Computed values

[r2SCAN meta-GGA] AuInSn [Cm], Cd substituting for In (site 2 of 4), 1 in 12: energy of substitution = 0.04 eV
[r2SCAN meta-GGA] Ti3Pt2NiGe3 [Imm2], (100) surface, 8.2 Å film: average nearest-neighbor distance = 2.432 Å, vertical distance between the film's topmost and bottommost nuclei = 6.286 Å, shortest nearest-neighbor distance = 2.347 Å
[mBEEF] YAuSi(001) slab [Pnma, no. 62], thickness t = 15.4 Å: WF = 3.17 eV
[r2SCAN meta-GGA] Fe6CoPt [Pmmm], Ni substituting for Co, 1 in 4: energy of substitution = 0.44 eV
[DFT (PBEsol)] Ba₃As₂Sb [P6̄2m, no. 189]: G_VRH = 15.39 GPa, isotropic Young's modulus in the Voigt–Reuss–Hill (VRH) scheme = 40.21 GPa, C11 = 55.37 GPa, C12 = 30.27 GPa, C13 = 23.41 GPa, C33 = 49.06 GPa
[DFT (PBEsol)] CsB₃H₃ [Fm3̄m, no. 225], Si_B center, on 1 of 24 sublattice sites: calculated maximum bandgap in the neighbourhood of the Fermi energy = 3.638 eV
[TASK] Co₂HfCSi [Cmcm, no. 63], neutral Cᵢ center, cell size N_atoms = 30: density of electronic states g(E) within roughly 0.4 eV on either side of the Fermi level = 0.597 states/eV per atom
[HSE06 hybrid DFT] Mg₂TaPd₉ [P4/mmm, no. 123]: density of electronic states g(E) within roughly 0.4 eV on either side of the Fermi level = 0.427 states/eV per atom
[DFT (PBEsol)] MoCuAl₁₀ [P1̄, no. 2], neutral Mo_Al center (next to 9 Al and 3 Mo), cell size N_atoms = 36: density of electronic states g(E) within roughly 0.4 eV on either side of the Fermi level = 0.512 states/eV per atom
[DFT (PBEsol)] InGa₇P₅As₃ [Pm, no. 6], neutral Oᵢ center, 32 atoms per supercell, pure elements as reference: formation energy = -1.23 eV
[PET-OMAD-S (machine-learned potential)] KAlSTe [I212121]: G_VRH = 9.48 GPa, isotropic Young's modulus in the Voigt–Reuss–Hill (VRH) scheme = 25.21 GPa, isotropic Poisson ratio (VRH) = 0.330, longitudinal wave velocity of the polycrystalline aggregate = 3.468 km/s, vt (polycrystal) = 1.746 km/s, elastic-constant Debye temperature TD = 187.3 K
[r2SCAN meta-GGA] TaIr2Ga [I4/mmm], (100) surface, 6.0 Å film (remark: doubtful): density of electronic states g(E) within roughly 0.2 eV on either side of the Fermi level = 0.884 states/eV per atom